Task: estimate the RPBE on rescaled rev-vdW-DF2 geometries result for W substituting for one Ir atom 0.7 Å beneath the stepped Ir(211) surface (remark: the same calculation in rev-vdW-DF2 missed its lab check on pure metals).
Answer: ΔE_sub (W from W(s), Ir to Ir(s)) -0.85 eV and E_seg (vs. equivalent site 4.6 Å deep, negative when this site is preferred) 0.20 eV

Q: What does r²SCAN+rVV10 on rescaled rev-vdW-DF2 geometries give for Mo substituting for one Si atom at a depth of 1.5 Å in Si-terminated CoSi2(111) (remark: the same calculation in rev-vdW-DF2 missed its lab check on pure metals; the thin clean slab is slightly more stable with its upper planes slid)?
A: The ΔE_sub (Mo from Mo(s), Si to Si(s)) is 0.86 eV and the E_seg (vs. equivalent site 6.1 Å deep, negative when this site is preferred) is 0.21 eV.

Task: estimate the BEEF-vdW on rescaled rev-vdW-DF2 geometries result for Ge in place of one Si atom in the top plane of the Si-terminated hexagonal MoSi2(10-11) surface (remark: the same calculation in rev-vdW-DF2 missed its lab check on pure metals).
Answer: ΔE_sub (Ge from Ge(s), Si to Si(s)) -0.27 eV and E_seg (vs. equivalent site 4.5 Å deep, negative when this site is preferred) -1.01 eV

Q: What does r²SCAN+rVV10 on rescaled rev-vdW-DF2 geometries give for one Hf atom in Pt(111) (substitutional site, top surface layer) (remark: the same calculation in rev-vdW-DF2 missed its lab check on pure metals)?
A: The ΔE_sub (Hf from Hf(s), Pt to Pt(s)) is -4.19 eV and the E_seg (vs. equivalent site 4.6 Å deep, negative when this site is preferred) is 0.74 eV.

Q: What does rev-vdW-DF2 give for a stepped Mo(321) slab with one Mg-for-Mo substitution in its topmost atomic plane (remark: this method missed its lab check on pure metals)?
A: The ΔE_sub (Mg from Mg(s), Mo to Mo(s)) is -0.86 eV and the E_seg (vs. equivalent site 4.0 Å deep, negative when this site is preferred) is -1.64 eV.

Task: estimate the RPBE on rescaled rev-vdW-DF2 geometries result for As in place of one Rh atom 2.2 Å below the stepped Rh(211) surface (remark: the same calculation in rev-vdW-DF2 missed its lab check on pure metals).
Answer: E_subst for As replacing Rh, with μ(As) = E(AsH3, gas) − (3/2)E(H2, gas) and μ(Rh) = E(solid Rh) per atom -0.66 eV and E_seg (vs. equivalent site 4.5 Å deep, negative when this site is preferred) -0.35 eV

Q: What does RPBE on rescaled rev-vdW-DF2 geometries give for one Ge atom filling a single Cu vacancy 1.0 Å beneath the Al-terminated (001) facet of CuAl2 (θ) (Ge moves off-site on relaxation) (remark: the same calculation in rev-vdW-DF2 missed its lab check on pure metals)?
A: The ΔE_sub (Ge from Ge(s), Cu to Cu(s)) is 0.48 eV and the E_seg (vs. equivalent site 3.5 Å deep, negative when this site is preferred) is -0.74 eV.

Q: What does r²SCAN+rVV10 on rescaled rev-vdW-DF2 geometries give for one chlorine atom incorporated on the nickel sublattice of NiAl at 4.3 Å below the aluminum-terminated (100) face (remark: the same calculation in rev-vdW-DF2 missed its lab check on pure metals; the clean slab may be magnetic)?
A: The substitution energy with Cl referenced to HCl(g) − ½ H2(g) and Ni to ferromagnetic bulk Ni is 4.55 eV.

Task: estimate the BEEF-vdW on rescaled rev-vdW-DF2 geometries result for one molybdenum atom incorporated on the zirconium sublattice of ZrSi2 at 4.6 Å below the silicon-terminated (021) face (axes c < a < b) (remark: the same calculation in rev-vdW-DF2 missed its lab check on pure metals).
Answer: ΔE_sub (Mo from Mo(s), Zr to Zr(s)) 1.75 eV

Task: estimate the RPBE on rescaled rev-vdW-DF2 geometries result for In in place of one Ni atom in the top plane of the ferromagnetic Ni(111) surface (remark: the same calculation in rev-vdW-DF2 missed its lab check on pure metals).
Answer: formation energy of substitutional In on the Ni site relative to InH3(g) − 3/2 H2(g) and ferromagnetic Ni(s) -2.76 eV and E_seg (vs. equivalent site 4.0 Å deep, negative when this site is preferred) -1.48 eV

Task: estimate the r²SCAN+rVV10 on rescaled rev-vdW-DF2 geometries result for one W atom filling a single Co vacancy 4.3 Å beneath the Co/Si-terminated (100) facet of CoSi (remark: the same calculation in rev-vdW-DF2 missed its lab check on pure metals; the slab may have a lower magnetic state; the clean slab may be magnetic).
Answer: substitution energy of W for Co relative to solid W and ferromagnetic bulk Co 2.55 eV

Task: estimate the RPBE on rescaled rev-vdW-DF2 geometries result for a single Ti_Al defect in the first atomic layer of RhAl(110) (Al/Rh termination) (remark: the same calculation in rev-vdW-DF2 missed its lab check on pure metals).
Answer: ΔE_sub (Ti from Ti(s), Al to Al(s)) 0.47 eV and E_seg (vs. equivalent site 4.3 Å deep, negative when this site is preferred) 0.10 eV

Q: What does BEEF-vdW on rescaled rev-vdW-DF2 geometries give for a single silver solute atom on a substitutional site 2.3 Å below the (111) surface of palladium (remark: the same calculation in rev-vdW-DF2 missed its lab check on pure metals)?
A: The ΔE_sub (Ag from Ag(s), Pd to Pd(s)) is -0.12 eV and the E_seg (vs. equivalent site 4.5 Å deep, negative when this site is preferred) is -0.06 eV.

Q: What does rev-vdW-DF2 give for N in place of one Al atom 2.8 Å below the Al-terminated RuAl(100) surface (N relaxes off the site) (remark: this method missed its lab check on pure metals)?
A: The E_subst for N replacing Al, with μ(N) = E(NH3, gas) − (3/2)E(H2, gas) and μ(Al) = E(solid Al) per atom is 4.22 eV and the E_seg (vs. equivalent site 5.8 Å deep, negative when this site is preferred) is -0.32 eV.

Q: What does rev-vdW-DF2 give for O substituting for one Si atom at a depth of 3.0 Å in Si-terminated NiSi2(111) (O moves off-site on relaxation) (remark: this method missed its lab check on pure metals)?
A: The energy to replace one silicon atom with oxygen, using gaseous H2O minus H2 as the source and solid silicon as the sink is 1.56 eV and the E_seg (vs. equivalent site 4.6 Å deep, negative when this site is preferred) is 0.02 eV.

Task: estimate the BEEF-vdW on rescaled rev-vdW-DF2 geometries result for O in place of one Cu atom 3.7 Å below the Cu(110) surface (O relaxes off the site) (remark: the same calculation in rev-vdW-DF2 missed its lab check on pure metals).
Answer: energy to replace one copper atom with oxygen, using gaseous H2O minus H2 as the source and solid copper as the sink 2.54 eV

Q: What does BEEF-vdW on rescaled rev-vdW-DF2 geometries give for one Mo atom filling a single Al vacancy 4.4 Å beneath the Al/Ir-terminated (110) facet of IrAl (remark: the same calculation in rev-vdW-DF2 missed its lab check on pure metals)?
A: The ΔE_sub (Mo from Mo(s), Al to Al(s)) is 3.43 eV.

Task: estimate the rev-vdW-DF2 result for As in place of one Ru atom in the top plane of the Ru(0001) surface (remark: this method missed its lab check on pure metals).
Answer: E_subst for As replacing Ru, with μ(As) = E(AsH3, gas) − (3/2)E(H2, gas) and μ(Ru) = E(solid Ru) per atom -2.24 eV and E_seg (vs. equivalent site 4.2 Å deep, negative when this site is preferred) -2.27 eV

Q: What does r²SCAN+rVV10 on rescaled rev-vdW-DF2 geometries give for a single F_Al defect in the first atomic layer of CoAl(110) (Al/Co termination) (F moves off-site on relaxation) (remark: the same calculation in rev-vdW-DF2 missed its lab check on pure metals; the slab may have a lower magnetic state)?
A: The substitutional formation energy E_f (μ_F from gaseous HF minus 1/2 H2, μ_Al from bulk solid Al) is 1.96 eV and the E_seg (vs. equivalent site 4.1 Å deep, negative when this site is preferred) is -3.76 eV.

Q: What does rev-vdW-DF2 give for a single Al_Si defect 4.4 Å beneath the Si-terminated (111) surface of C54-TiSi2 (unit cell with a < b < c) (remark: this method missed its lab check on pure metals; the clean surface is partly reconstructed)?
A: The ΔE_sub (Al from Al(s), Si to Si(s)) is 0.31 eV.

Task: estimate the RPBE on rescaled rev-vdW-DF2 geometries result for substitutional S at the Sc site 2.6 Å below the Al/Sc-terminated Al3Sc(111) surface (S moves off-site on relaxation) (remark: the same calculation in rev-vdW-DF2 missed its lab check on pure metals).
Answer: energy to replace one scandium atom with sulfur, using gaseous H2S minus H2 as the source and solid scandium as the sink 2.01 eV and E_seg (vs. equivalent site 4.9 Å deep, negative when this site is preferred) -0.76 eV

Q: What does RPBE on rescaled rev-vdW-DF2 geometries give for Sn in place of one Si atom 2.7 Å below the Si-terminated IrSi(011) surface (axes b < a < c) (remark: the same calculation in rev-vdW-DF2 missed its lab check on pure metals)?
A: The substitutional energy of Sn at the Si site (reference states: crystalline α-Sn and Si) is 1.55 eV.

Task: estimate the RPBE on rescaled rev-vdW-DF2 geometries result for N in place of one Pt atom 4.0 Å below the Si-terminated PtSi(011) surface (axes b < a < c, N relaxes off the site) (remark: the same calculation in rev-vdW-DF2 missed its lab check on pure metals).
Answer: E_subst for N replacing Pt, with μ(N) = E(NH3, gas) − (3/2)E(H2, gas) and μ(Pt) = E(solid Pt) per atom 2.53 eV

Q: What does rev-vdW-DF2 give for O substituting for one Sc atom in the outermost atomic layer of Sc-terminated ScSi(010) (axes c < a < b, O relaxes off the site) (remark: this method missed its lab check on pure metals; run without spin, though it may be magnetic; metastable, as the impurity lies lower away from the site)?
A: The energy to replace one scandium atom with oxygen, using gaseous H2O minus H2 as the source and solid scandium as the sink is 1.12 eV and the E_seg (vs. equivalent site 4.8 Å deep, negative when this site is preferred) is -1.08 eV.